Simulation summary

| formula | case | theory | remark | N 1s core-level shift relative to N bonded to 2 C and W in gas-phase W(NtBu)2(NMe2)2 [eV] |
|---|---|---|---|---|
| SiO2(101) (α-cristobalite, OSiMe3: 2.4 nm⁻², OH: 2.4 nm⁻²) | N atom (in a molecule with no bond to the surface; bonded to 2 C and W; one of 2 alike) of intact adsorbed W(NtBu)2(NMe2)2, adsorbed at a surface density of 0.61 × 10¹⁴ per cm² | PBEsol ΔSCF on r²SCAN+rVV10 geometries | not checked against measurements; one of several forms of this termination | -0.88 |